In7N2P3As2 (Cm)
functional: GGA-PBEsol
formation energy: -0.1 eV per atom

AgTe2Se (I4/mmm), -3% uniaxial strain along [001]
functional: GGA-PBEsol
remark: doubtful
energy relative to the unstrained cell: 6.031 meV/atom

Ga5InP6 (Cm, no. 8)
functional: GGA-PBE
remark: without LO-TO splitting
highest zone-center phonon: 366 cm⁻¹

B2 AlSc, under biaxial strain of +2.4% in the (001) plane, other dimensions fixed
functional: LDA
density of states within about 0.2 eV of the Fermi level: 0.427 states/eV per atom
mean Fermi velocity: 4.344 10⁵ m/s
energy relative to the unstrained cell: 10.93 meV/atom
mean in-plane stress, positive in tension: 3.892 GPa

ordered Mg0.2Cd0.8Te (Imm2, no. 44), +1.2% equibiaxial strain in (010)
functional: MACE-MPA-0 (machine-learned potential)
energy relative to the unstrained cell: 1.841 meV/atom
mean in-plane stress, positive in tension: 0.678 GPa

Zr3N2O3 (Cmc21), +2% biaxial strain in the (100) plane, other dimensions held
functional: GGA-PBEsol
calculated band gap: 2.8 eV

GeS (R3m)
functional: r2SCAN+rVV10
remark: without LO-TO splitting
highest zone-center phonon: 234 cm⁻¹

ordered MgGe0.5Si0.5N2 (Pc, no. 7), shear strain of +3% between the [100] and [010] directions
functional: GGA-PBEsol
hole mass (harmonic mean over directions): 1.667 m_e
energy relative to the unstrained cell: 2.418 meV/atom
shear stress: 2.301 GPa

Co2OS (R-3m, no. 166), FM
functional: r²SCAN
magnetic moment: 0.8 μB per atom

ordered TiW0.5Mo0.5Te4 (P-6m2, no. 187), -0.8% [1-100] uniaxial strain
functional: optB88-vdW
density of states within about 0.4 eV of the Fermi level: 0.418 states/eV per atom

CdGe3Mg2O6 (Cm, no. 8)
functional: GGA-PBE
calculated smallest direct gap: 1.523 eV

Ni2In-type Rb2S (P63/mmc)
functional: GGA-PBEsol
density: 3.542 g/cm³
mean distance to the nearest neighbour: 3.324 Å
lattice constant a: 5.471 Å
lattice constant c: 7.342 Å
shortest distance from Rb to another atom: 3.159 Å
expt.: Rb2S (C1, Fm-3m): density = 2.912 g/cm³

MgI2, sheet
functional: GGA-PBE
electron affinity: 2.8 eV

WMoN2 (P-3m1)
functional: PW91
remark: doubtful: it includes the strain energy of another functional's geometry
formation energy: -0.3 eV per atom

Ag2CuSn (P21/m, no. 11)
functional: GGA-PBEsol
remark: doubtful: the k-mesh, or the interpolation on it, may be too coarse
density of states within about 0.2 eV of the Fermi level: 0.263 states/eV per atom

Zn4Se2STe (Pm), +1.5% biaxial strain in the (010) plane, other dimensions held
functional: PBE+D4
electron effective mass: 0.10 electron masses